First-principles data

NaLu(SeO4)2 (space group C2/m); hybrid DFT (HSE06); electronic permittivity: 2.50; lowest optical vibration at Γ: 66 cm⁻¹; highest vibration at Γ, with the longitudinal shift: 1023 cm⁻¹
As3Ba3NbSe (space group Pnma); r²SCAN+rVV10 with independent particles and HSE06's gap, at long wavelengths; long-wave birefringence by independent particles: 0.234; long-wave refractive index by independent particles: 3.02
rubidium cadmium scandium telluride RbCdScTe3 (space group Cmcm); r²SCAN, of the electrons alone, at long wavelengths; refractive index: 2.635; birefringence: 0.643
GeNb2O10Sr3 (space group Cmcm); DFT (r2SCAN); magnetic moment: 0.0 μB per atom
scandium tantalum sulfide ScTaS4 (space group C2); DFT (r2SCAN); static dielectric constant: 23
bismuth indium aluminum selenide Bi2InAlSe6 (space group R3m); optB86b-vdW; volume: 26 Å³ per atom
AcH2 (space group Fm-3m); DFT (r2SCAN); volume: 17 Å³ per atom
CGeY3 (space group Pm-3m); r²SCAN+rVV10; volume: 22 Å³ per atom
intermetallic LiMgHgIn (space group F-43m); r²SCAN, for the best-conducting or the mean polarisation (remark: above a zero of ε1 at 1.16 eV that is too damped to count); energy of the lowest plasmon for the best-conducting or the mean polarisation: 9.80 eV
As2Ca3P (space group P-62m); r²SCAN+rVV10; volume: 25 Å³ per atom
ZrMoGe (space group P4/nmm); DFT (r2SCAN); formation energy: -0.6 eV per atom
B2 CaCd; DFT-PBEsol; rise of the phonon-limited resistivity with temperature at 300 K: 0.34 % per K; product of density and phonon-limited resistivity at 300 K: 50.4 μΩ cm g/cm³